{"compound": "SnGe₂SeTeS", "space_group": "Cm", "method": "optB86b-vdW", "remark": "doubtful: it includes the strain energy of another functional's geometry", "formation energy referenced to the P3m1 phases of SnGe₂SeTe₂ and SnGe₂SeS₂ [meV atom⁻¹]": 25.47}
{"compound": "Sn₂Ge₄Se₂Te₃S", "space_group": "Cm", "method": "MACE-MPA-0 (machine-learned potential)", "remark": "doubtful: the cell and its end members may not have kept one structure", "formation energy referenced to the P3m1 phases of SnGe₂SeTe₂ and SnGe₂SeS₂ [meV atom⁻¹]": 8.187}